{"compound": "Zn₂BiLi₃O₆", "space_group": "Fddd, #70", "method": "r2SCAN+rVV10", "volume [Å³ per atom]": 10}
{"compound": "Hg₃Cu", "space_group": "P6₃/mcm, #193", "method": "r2SCAN+D3", "volume [Å³ per atom]": 21}